First-principles data

| Compound | System | Functional | Remark | Result |
|---|---|---|---|---|
| amorphous HfO2 with 6.7 OH per nm² | reaction O-[C3H9Si]* + InCp → O-In* + [C3H9Si]C5H5 (InCp = (cyclopentadienyl)indium) at a full inhibitor layer of (dimethylamino)trimethylsilane (bound by SiMe3(NMe2) + H* → SiC3H9* + C2H7N; 2.5 per nm²), 1.19 nm² cell, gas at 10 Pa | transition-state theory on ωB97M-V//r2SCAN+rVV10 | not checked against measurements; a higher saddle may lie on the way; from a constrained structure, not a true saddle; one patch of a glass that a learned potential made; with estimated vibrations | log10 of the surface reaction rate constant relative to the adsorbed state, k in s⁻¹, T = 250 °C -12.7 |
| bare (0001) face of ruthenium | reaction Hf(MeCp)2Me2 → Hf(MeCp)Me2* + MeCp* (Hf(MeCp)2Me2 = dimethylbis(methylcyclopentadienyl)hafnium) at a full inhibitor layer of aniline (bound by aniline → C6H6N* + ½ H2; 1.9 per nm²), less one molecule per cell,, lateral cell area: 1.57 nm² | r2SCAN+rVV10 | not checked against measurements; other bonds change too | reaction energy to the adsorbed products, relative to the separated reactants -2.48 eV |
| bare W(110) | reaction [C4H9S]* + Ru(EtCp)2 → EtCp* + [C4H9S]Ru(EtCp) (Ru(EtCp)2 = bis(ethylcyclopentadienyl)ruthenium) at a full inhibitor layer of butanethiol (bound by BuSH → C4H9S* + ½ H2; 6.1 per nm²), 1.48 nm² cell, gas at 10 Pa | transition-state theory on r2SCAN+rVV10 | not checked against measurements; an inhibitor lifts off the surface, over an unknown barrier; from a constrained structure, not a true saddle; its electronic state is in doubt; with estimated vibrations | log10 of the pre-exponential factor for the reaction from the adsorbed state in s⁻¹ at 250 °C 12.6; log10 of the surface reaction rate constant relative to the adsorbed state, k in s⁻¹, T = 250 °C -63.2 |
| OH-terminated amorphous TiO$_{2}$ (4.1 OH nm⁻²) | reaction Mo(C6H6)2 → Mo(C6H6)* + C6H6, lateral cell area: 1.46 nm² | r2SCAN+rVV10 | not checked against measurements; a structure isn't fully relaxed; one patch of a glass that a learned potential made | reaction energy to the adsorbed products, relative to the separated reactants -0.54 eV; ΔE$_{rxn}$ (separated reactants → separated products) 0.11 eV |
| clean TiN(100) | trimethylgallium adsorbed on a full inhibitor layer of aniline (bound by aniline → C6H6N* + ½ H2; 4.5 per nm²), less one molecule per cell,, lateral cell area: 1.78 nm² | rev-vdW-DF2//r2SCAN+rVV10 | not checked against measurements | adsorption energy of the intact molecule, negative when bound -0.67 eV |
| bare (111) face of copper | reaction Ru(tmm)(CO)3 → Ru(tmm)(CO)2* + CO* (Ru(tmm)(CO)3 = tricarbonyl(trimethylenemethane)ruthenium) at a full inhibitor layer of imidazole (bound by imidazole → C3H3N2* + ½ H2; 6.1 per nm²), lateral cell area: 1.48 nm² | optB88-vdW//r2SCAN+rVV10 | not checked against measurements; a higher saddle may lie on the way; a surface atom is drawn up, over an unknown barrier; from a constrained structure, not a true saddle | ΔE‡ relative to the separated reactants 1.96 eV; reaction barrier from the adsorbed state 2.52 eV; change in transition-state energy on inhibition, inhibited minus uninhibited, most favourable site on each surface 2.00 eV |
| amorphous Si3N4 with 4.3 NH2 and 4.3 NH per nm², carrying the product of N-H* + MoCp2H2 → N-MoH2(C5H5)* + CpH | reaction MoH2(C5H5)* + H2 → MoH3(C5H5)* + H* (with that H on an atom that held the fragment), lateral cell area: 1.16 nm² | r2SCAN+rVV10 | one patch of a glass that a learned potential made; the slab has a lower form | q$_{B}$(reacting N, TS) from Bader charge analysis -1.66 e; q$_{B}$(reacting Mo, TS) from Bader charge analysis 1.46 e |
| H-terminated Si(110) (one H per top-layer Si atom) | reaction Mo(CO)6 → Mo(CO)5* + CO, at a gas pressure of 10 Pa, in a 1.25 nm² simulation cell | transition-state theory on ωB97M-V//r2SCAN+rVV10 | r2SCAN+rVV10 missed its lab check on sticking probabilities | Arrhenius activation energy for reaction from the adsorbed state (250 °C) 1.38 eV; log10 of the surface reaction rate constant relative to the adsorbed state, k in s⁻¹, T = 250 °C -0.2; log10 of the backward rate constant (s⁻¹) at 250 °C 4.0; log10 of the reaction probability at 250 °C -13.9 |
| OH-terminated amorphous Al$_{2}$O$_{3}$ (7.2 OH nm⁻²) | reaction O-H* + GaCl3 → O-GaCl2* + HCl at a full inhibitor layer of aniline (bound by aniline + OH* → C6H6N* + H2O; 4.5 per nm²), less one molecule per cell,, at a gas pressure of 10 Pa, in a 1.11 nm² simulation cell | transition-state theory on rev-vdW-DF2//r2SCAN+rVV10 | not checked against measurements; one patch of a glass that a learned potential made; the slab has a lower form; with estimated vibrations | log10 of the site-normalised net rate (s⁻¹) at 150 °C, parallel reactions not considered 0.7; log10 of the site-normalised net rate (s⁻¹) at 250 °C, parallel reactions not considered 0.3; log10 of the site-normalised net rate (s⁻¹) at 350 °C, parallel reactions not considered 0.0 |
| bare (0001) face of cobalt | reaction C2H3O2* + H2O → AcOH + OH* at a full inhibitor layer of acetic acid (bound by AcOH → C2H3O2* + ½ H2; 6.8 per nm²), at a gas pressure of 10 Pa, in a 1.47 nm² simulation cell | transition-state theory on rev-vdW-DF2//r2SCAN+rVV10 | r2SCAN+rVV10 missed its lab check on layers' densities and losses; an upper limit; from a constrained structure, not a true saddle; with estimated vibrations | Arrhenius activation energy for reaction from the adsorbed state (250 °C) 0.57 eV; log10 of the surface reaction rate constant relative to the adsorbed state, k in s⁻¹, T = 250 °C 9.7; log10 of the reaction probability at 250 °C -2.6 |
| OH-terminated amorphous SiO$_{2}$ (4.1 OH nm⁻²) | reaction AlH3(NMe3) → AlH3* + NMe3 (AlH3(NMe3) = trihydrido(trimethylamine)aluminium), lateral cell area: 1.45 nm² | HSE06-D3(BJ)//r2SCAN+rVV10 | r2SCAN+rVV10 missed its lab check on barriers; one patch of a glass that a learned potential made; the saddle may be that of another motion; the slab has a lower form | reaction barrier from the adsorbed state 0.91 eV; ΔE‡ relative to the separated reactants -0.38 eV |
| amorphous MoO3 with 4.1 OH per nm² (a model of molybdenum's native oxide) | H2 adsorbed on a full inhibitor layer of butylphosphonic acid (bound by BuPO3H2 + OH* → PC4H10O3* + H2O; 3.4 per nm²), 1.46 nm² cell, gas at 10 Pa | transition-state theory on optB88-vdW//r2SCAN+rVV10 | r2SCAN+rVV10 missed its lab check on layers' densities and losses; one patch of a glass that a learned potential made; the reference surface relaxed to a lower form | log10 of the equilibrium fractional coverage of the molecular (non-dissociated) precursor state at 250 °C, ignoring its reactions -7.3 |